DFT results

Compound & Symmetry & Case & Method & Remark & Result \\
\hline
tetragonal lanthanum oxide fluoride & - & negative charge carriers (e⁻) & r2SCAN + spin-orbit coupling & - & Seebeck coefficient S at T = 900 K and doping concentration 1e+18 cm⁻³ -873 μV K⁻¹; Seebeck coefficient S at T = 900 K and doping concentration 1e+19 cm⁻³ -675 μV K⁻¹; Seebeck coefficient S at T = 900 K and doping concentration 1e+20 cm⁻³ -476 μV K⁻¹; Seebeck coefficient S at T = 900 K and doping concentration 1e+21 cm⁻³ -278 μV K⁻¹ \\
GaIrRuTi & No. 216 & free holes & HSE06 + spin-orbit coupling & - & Seebeck coefficient S at T = 900 K and doping concentration 1e+18 cm⁻³ 150 μV K⁻¹; Seebeck coefficient S at T = 900 K and doping concentration 1e+19 cm⁻³ 239 μV K⁻¹; Seebeck coefficient S at T = 900 K and doping concentration 1e+20 cm⁻³ 174 μV K⁻¹ \\
molybdic oxide & No. 62 & negative charge carriers (e⁻) & r2SCAN + spin-orbit coupling & - & Seebeck coefficient S at T = 900 K and doping concentration 1e+18 cm⁻³ -728 μV K⁻¹; Seebeck coefficient S at T = 900 K and doping concentration 1e+19 cm⁻³ -530 μV K⁻¹; Seebeck coefficient S at T = 900 K and doping concentration 1e+20 cm⁻³ -332 μV K⁻¹; Seebeck coefficient S at T = 900 K and doping concentration 1e+21 cm⁻³ -140 μV K⁻¹ \\
orthorhombic lanthanum disulphide & - & free holes & HSE06 + spin-orbit coupling & - & Seebeck coefficient S at T = 900 K and doping concentration 1e+18 cm⁻³ 693 μV K⁻¹; Seebeck coefficient S at T = 900 K and doping concentration 1e+19 cm⁻³ 497 μV K⁻¹; Seebeck coefficient S at T = 900 K and doping concentration 1e+20 cm⁻³ 299 μV K⁻¹; Seebeck coefficient S at T = 900 K and doping concentration 1e+21 cm⁻³ 106 μV K⁻¹ \\
Ca$_{5}$As$_{4}$ & No. 64 & negative charge carriers (e⁻) & HSE06 + spin-orbit coupling & - & Seebeck coefficient S at T = 900 K and doping concentration 1e+18 cm⁻³ -221 μV K⁻¹; Seebeck coefficient S at T = 900 K and doping concentration 1e+19 cm⁻³ -527 μV K⁻¹; Seebeck coefficient S at T = 900 K and doping concentration 1e+20 cm⁻³ -373 μV K⁻¹; Seebeck coefficient S at T = 900 K and doping concentration 1e+21 cm⁻³ -169 μV K⁻¹ \\
V$_{2}$Pd$_{3}$S$_{8}$ & No. 164 & free holes & HSE06 + spin-orbit coupling & - & Seebeck coefficient S at T = 900 K and doping concentration 1e+18 cm⁻³ 768 μV K⁻¹; Seebeck coefficient S at T = 900 K and doping concentration 1e+19 cm⁻³ 570 μV K⁻¹; Seebeck coefficient S at T = 900 K and doping concentration 1e+20 cm⁻³ 372 μV K⁻¹; Seebeck coefficient S at T = 900 K and doping concentration 1e+21 cm⁻³ 183 μV K⁻¹ \\
ScPtBi & F-43m & electrons & HSE06 + spin-orbit coupling & - & Seebeck coefficient S at T = 900 K and doping concentration 1e+18 cm⁻³ 3 μV K⁻¹; Seebeck coefficient S at T = 900 K and doping concentration 1e+19 cm⁻³ -25 μV K⁻¹; Seebeck coefficient S at T = 900 K and doping concentration 1e+20 cm⁻³ -139 μV K⁻¹ \\
Be$_{2}$MgAs$_{2}$ & No. 164 & free holes & r2SCAN + spin-orbit coupling & The undoped crystal's own electrons and holes change the coefficient by 10 μV/K or more up to 10¹⁸ per cm³ at 900 K, and the second set's often at heavier doping and lower temperature too. Those values hang on the gap, and on giving electrons and holes the same relaxation time. r2SCAN usually makes a gap too narrow. HSE06 gives these bands a gap of 0.84 eV & Seebeck coefficient S at T = 900 K and doping concentration 1e+18 cm⁻³ 319 μV K⁻¹; Seebeck coefficient S at T = 900 K and doping concentration 1e+19 cm⁻³ 400 μV K⁻¹; Seebeck coefficient S at T = 900 K and doping concentration 1e+20 cm⁻³ 226 μV K⁻¹; Seebeck coefficient S at T = 900 K and doping concentration 1e+21 cm⁻³ 94 μV K⁻¹ \\
Rh$_{2}$BaGe$_{2}$ & No. 139 & free holes & r2SCAN + spin-orbit coupling & The undoped crystal's own electrons and holes change the coefficient by 10 μV/K or more up to 10²¹ per cm³ at 300 K, up to 10²¹ at 600 K and up to 10²¹ at 900 K, and the second set's often at heavier doping and lower temperature too. Those values, of which some even have their sign reversed, hang on the overlap, and on giving electrons and holes the same relaxation time. HSE06 gives these bands no gap & Seebeck coefficient S at T = 900 K and doping concentration 1e+18 cm⁻³ -5 μV K⁻¹; Seebeck coefficient S at T = 900 K and doping concentration 1e+19 cm⁻³ -4 μV K⁻¹; Seebeck coefficient S at T = 900 K and doping concentration 1e+20 cm⁻³ -4 μV K⁻¹; Seebeck coefficient S at T = 900 K and doping concentration 1e+21 cm⁻³ 2 μV K⁻¹ \\
Zr2TiSnO8 & P2 & holes & r2SCAN + spin-orbit coupling & - & Seebeck coefficient S at T = 900 K and doping concentration 1e+18 cm⁻³ 868 μV K⁻¹; Seebeck coefficient S at T = 900 K and doping concentration 1e+19 cm⁻³ 670 μV K⁻¹; Seebeck coefficient S at T = 900 K and doping concentration 1e+20 cm⁻³ 472 μV K⁻¹; Seebeck coefficient S at T = 900 K and doping concentration 1e+21 cm⁻³ 276 μV K⁻¹ \\
gamma′-gallium(II) selenide & - & negative charge carriers (e⁻) & r2SCAN + spin-orbit coupling & - & Seebeck coefficient S at T = 900 K and doping concentration 1e+18 cm⁻³ -587 μV K⁻¹; Seebeck coefficient S at T = 900 K and doping concentration 1e+19 cm⁻³ -394 μV K⁻¹; Seebeck coefficient S at T = 900 K and doping concentration 1e+20 cm⁻³ -226 μV K⁻¹; Seebeck coefficient S at T = 900 K and doping concentration 1e+21 cm⁻³ -106 μV K⁻¹ \\
CdSbP & No. 5 & free holes & r2SCAN + spin-orbit coupling & The undoped crystal's own electrons and holes change the coefficient by 10 μV/K or more up to 10¹⁸ per cm³ at 600 K and up to 10¹⁹ at 900 K, and the second set's often at heavier doping and lower temperature too. Those values hang on the gap, and on giving electrons and holes the same relaxation time. r2SCAN usually makes a gap too narrow. HSE06 gives these bands a gap of 0.69 eV & Seebeck coefficient S at T = 900 K and doping concentration 1e+18 cm⁻³ 69 μV K⁻¹; Seebeck coefficient S at T = 900 K and doping concentration 1e+19 cm⁻³ 353 μV K⁻¹; Seebeck coefficient S at T = 900 K and doping concentration 1e+20 cm⁻³ 254 μV K⁻¹; Seebeck coefficient S at T = 900 K and doping concentration 1e+21 cm⁻³ 101 μV K⁻¹ \\